Calculations on a near-interface Si vacancy in SiO2/Si0.75Ge0.25(001) with the Si0.75Ge0.25 strained to match Si (4.8 Å into the Si0.75Ge0.25 from interface 2, at a site bonded to 1 Ge + 3 Si) with HSE06 (remark: one site in one model; one charge is only metastable; a nearby site is lower; a lower state of another sort isn't counted; this method missed its lab check) yield a trap energy E_T − E_V for the +1/0 transition, with respect to the Si0.75Ge0.25 valence band of -0.16 eV, a trap depth below the Si0.75Ge0.25 conduction band edge, +1/0 transition of 1.07 eV, a thermodynamic charge-state transition energy (+1/0) measured from the valence band top of amorphous SiO2 of 4.24 eV and a thermodynamic transition level (+1/0), energy below the conduction band minimum of amorphous SiO2 of 3.23 eV.
With TASK, we obtain for DB_Si (Ge2Si back-bond configuration) near the Si0.75Ge0.25(001)/SiO2/HfO2 interface (Si0.75Ge0.25 at the in-plane lattice constant of Si) (0.6 Å into the Si0.75Ge0.25 from interface 4, the lower (001) face of Si0.75Ge0.25 against SiO2) (remark: one site in one model; one charge is only metastable; the same calculation in HSE06 failed its lab check on Si and SiC) a trap energy E_T − E_V for the +1/0 transition, with respect to the Si0.75Ge0.25 valence band of -0.45 eV.